Calculated properties

Cl at the Ir(111)/bcc Ta(110) coincidence interface, Γ = 1/0.77 atoms/nm², 6:5 interface supercell, twisted by 19.5°, Ta lattice strained 0.8% and -1.3%
functional: DFT (r2SCAN)
remark: this method missed its lab check; an idealized interface, with no sites tried inside the Ta; the conductor would break within itself first
Rice-Wang change in the work of separation per solute atom (negative if embrittling) (solute on the Ta fracture surface): -5.89 eV
change in the work of separation per area (solute on the Ta fracture surface): -1.23 J/m²